Calculated properties

When the reaction Si2Cl6* → 2 SiCl3* on Si-terminated tetragonal MoSi2(112) precovered with 3.2 N(CH3)2 per nm² (cell cross-section 1.24 nm^2) is calculated with rev-vdW-DF2 (remark: DFT didn't follow the whole path; further bonds break past the saddle), the length of the breaking Si-Si bond at the TS is 3.07 Å, the magnitude of the TS imaginary frequency with the slab atoms held fixed is 70 1/cm, the net adsorbate charge at the transition state from Bader analysis is -1.07 e and the ZPE difference between transition state and initial state is -0.04 eV.

When the reaction Si2H6* → 2 SiH3* on Si-terminated tetragonal WSi2(112) precovered with 4.8 CH3 per nm² (cell cross-section 1.24 nm^2) is calculated with rev-vdW-DF2 (remark: the barrier may be too high, as the path starts above the reactants' lowest state; the layer rearranges into a higher form than its reference, and a lower one may exist), the length of the breaking Si-Si bond at the TS is 2.55 Å, the magnitude of the TS imaginary frequency with the slab atoms held fixed is 160 1/cm, the net adsorbate charge at the transition state from Bader analysis is -0.01 e and the ZPE difference between transition state and initial state is -0.02 eV.